Calculated properties

[HSE06 hybrid DFT] monoclinic HfO₂, Cᵢ, total magnetization (μB): 0 for q = 0, 1 for q = -1, metastable minimum for q = -1 (remark: one charge is never the lowest (negative U); from an extrapolated curve; such values missed their lab check): Franck–Condon shift dFC in charge state -1, from the geometry of charge state 0 = 1.76 eV, Huang–Rhys factor in charge state -1, starting from the geometry of charge state 0 = 58
[DD-r2SCAN] beta-Si₃N₄ (space group P6₃/m, #176), Cd(Si), total spin moment of 1 μB in the +1 charge state and 2 μB in the 0 charge state (remark: the spin is unsure; a lower electronic state was found; from an extrapolated curve; such values missed their lab check): Franck–Condon shift dFC in charge state +1, from the geometry of charge state 0 = 1.45 eV